DFT results

compound	space group	functional	result
Ti3MnS6	R-3	GGA-PBEsol	volume 16.2 Å³ per atom
LuAgCuAl	F-43m	GGA-PBEsol	volume 17.0 Å³ per atom
C2H6Ca	P21/c, No. 14	HSE06+D3(BJ)	computed band gap 4.56 eV
Sn4C2AsSe	P-6m2, No. 187	PET-MAD-S 1.6 (machine-learned potential)	bulk modulus 86 GPa